Simulation summary

Y$_{6}$NiGe$_{2}$ in P$\bar{6}$2m, (10$\bar{1}$0) plane strained biaxially by +2%, remaining dimensions unchanged by DFT (r2SCAN) -> D(E) averaged from about 0.2 eV below to about 0.2 eV above E$_{F}$ 1.336 states/eV per atom, E(ε) − E(0) 7.997 meV atom⁻¹, average in-plane stress (σ$_{xx}$ + σ$_{yy}$)/2 (tensile > 0) 2.482 GPa
Al$_{2}$SbBi in R$\bar{3}$m by DFT (PBEsol) -> D(E) averaged from about 0.2 eV below to about 0.2 eV above E$_{F}$ 0.513 states/eV per atom, average Fermi velocity 8.246 10⁵ m/s